orthorhombic CrScMnO₈ (space group Pmmn); r2SCAN+rVV10; V/N 16.9 A^3/atom